First-principles data

- Ca3Ag8Ga3 (Immm): r2SCAN interband imaginary permittivity ε″ at 0.5 eV 111, interband imaginary permittivity ε″ at 0.75 eV 74, interband imaginary permittivity ε″ at 1 eV 47, interband imaginary permittivity ε″ at 1.25 eV 31, interband imaginary permittivity ε″ at 1.5 eV 20, interband imaginary permittivity ε″ at 2 eV 11
- hexagonal MgAg3Al2 (P63/mmc): r2SCAN wavelength of the dip in R(λ) 510 nm, R at the reflectance dip 69 %